Calculated properties

Crystal, Symmetry, System, Theory, Result, measured
AlVN2, P6_3/mmc, -, r2SCAN, formation energy per atom -1.37 eV/atom, -
Sr2ZnBi2, Pmmn, -, r2SCAN, formation energy per atom -0.85 eV/atom, -
PdBi, Cmcm, -, r2SCAN, formation energy per atom -0.25 eV/atom, -
LiCuS, P-1, spin-unpolarized, r2SCAN, formation energy per atom -0.80 eV/atom, -
K2NiSb2, Cmmm, -, r2SCAN, formation energy per atom -0.33 eV/atom, -
AgBrCl, C2/m, -, HSEsol, formation energy per atom -0.37 eV/atom, -
Ac2MgSiO6, P6_3mc, -, r2SCAN, mean atomic volume 12.0 Å³ per atom, -
copper monobromide, P4_2/m, -, PBE+D3, ρ_calc 5.31 g/cm^3, "CuBr (γ, F-43m): density = 5.26 g/cm³ (X-ray density)"
RhAs2, Pa-3, -, r2SCAN, total magnetic moment per atom 0.00 μB/atom, -
NaCrPO4, P4_2/m, -, r2SCAN+U, highest magnetic moment on any atom 3.00 μB; magnetization 0.00 T; energy gain of the FM state over the most stable alternative spin configuration -6.4 meV per magnetic atom, -
LiMo3Te3, P6_3/m, -, r2SCAN, ρ_calc 6.08 g/cm^3; energy above the lowest-energy combination of other phases 14 meV/atom; atomisation energy per atom 4.04 eV/atom, -
CrVO4-type indium orthophosphate, Cmcm, -, r2SCAN0, calculated smallest valence-to-conduction band separation at the same k-point 6.18 eV; ρ_calc 4.86 g/cm^3, density = 4.828 g/cm³ (orthorhombic)